Calculated properties

crystal & symmetry & method & electronic DOS in a window of about ±0.2 eV centered on the Fermi energy [states/eV per atom] & Fermi velocity averaged over the Fermi surface [10⁵ m/s] \\
\hline
YZr2Au & P4mm & HSE06 hybrid DFT & 0.653 & 3.548 \\